First-principles data

Crystal; Case; Functional; Remark; Size of the out-of-plane polar shift between the cation and anion sublattices in the middle of the film [Å]
free-standing (010) slab of polar orthorhombic (Pca21) Hf₀.₅Zr₀.₅O₂ with 4 cation layers; c-axis polarization, plane-by-plane Hf/Zr alternation, top and bottom each with 2 × (2 F in place of one O) per 27 Å² cell; r2SCAN+rVV10; "not checked against measurements; it may have no barrier to the lower form; only metastable"; 0.024